{"formula": "hexagonal N1 W1", "sg": "P6_3mc, hexagonal", "experiment": "N1 W1 (phase not stated): density = 15.94 g/cm³", "xc": "PBE", "lattice constant a [Å]": 2.915, "length of lattice vector c [Å]": 6.448, "density [g/cm3]": 13.85, "avg. NN distance r_NN [Å]": 2.002, "shortest interatomic contact [Å]": 2.002}